Simulation summary

* Sc2Sn (P4/nmm): derived from the RPA on formation and cohesion (on r2SCAN's orbitals) RPA-calculated compound formation energy ΔE_f per Sn -1.96 eV